Computed values

Si2Cl6 adsorbate on Co/Si-terminated CoSi(100) with a preadsorbed Me-amd density of 2.6 nm⁻², 1.56 nm² cell, Me-amd: N,N'-dimethylacetamidinate
functional: rev-vdW-DF2
shortest Si-Co distance (adsorbate Si, surface Co): 2.26 Å
shortest Cl-Co distance (adsorbate Cl, surface Co): 2.29 Å
longest Cl–Si bond in the adsorbed species: 2.39 Å
d(Si–Si) in the adsorbate: 2.40 Å